Computed values

With r2SCAN, we obtain for Na6Si2O7 [P2/c, #13] (ε_biax = -1% in the (001) plane) a longest Na–X distance (X = first-shell neighbor) of 2.509 Å.
Calculations on CsNaBi2Ti4O12 [Amm2, #38] with HSE06 yield a longest Na–X distance (X = first-shell neighbor) of 2.649 Å.
Calculations on Na2H16SO12 [P-1, #2] (ε_biax = +1.5% in the (001) plane) with HSE06+D3 yield a longest Na–X distance (X = first-shell neighbor) of 2.625 Å.
With HSE06, we obtain for Na2SiSe3 [Cmc21, #36] a longest Na–X distance (X = first-shell neighbor) of 3.170 Å.
With PBEsol, we obtain for sodium plutonium oxide (Na3PuO4) [Fmmm, #69] (ε_biax = +2.4% in the (001) plane) (remark: doubtful: the result may have an error that comes from the set-up or the analysis) a longest Na–X distance (X = first-shell neighbor) of 2.466 Å.
Calculations on Na2Ba2UO2S4 [P-1, #2] (ε_biax = +1.5% in the (001) plane) with r2SCAN yield a longest Na–X distance (X = first-shell neighbor) of 2.440 Å.
With r2SCAN, we obtain for Na4Si3Ge [Pmm2, #25] (ε_biax = +1% in the (010) plane) a longest Na–X distance (X = first-shell neighbor) of 3.861 Å and a relative change in the (010) interplanar spacing of -0.372 %.
With HSE06+D3, we obtain for sodium tantalum iodide (NaTaI6) [C2/m, #12] (ε_biax = -1% in the (010) plane) a longest Na–X distance (X = first-shell neighbor) of 3.321 Å and a relative change in the (010) interplanar spacing of 0.369 %.
Calculations on sodium chromium hydride (Na3CrH6) [C2/m, #12] (ε_biax = -0.5% in the (001) plane) with HSE06 yield a longest Na–X distance (X = first-shell neighbor) of 2.444 Å and a relative change in the (001) interplanar spacing of 0.355 %.
With HSE06, we obtain for Na2Li2MgZnTe4 [Cm, #8] (uniaxially strained by +1.2% along [010]) a longest Na–X distance (X = first-shell neighbor) of 3.655 Å and an average lateral strain of -0.330 %.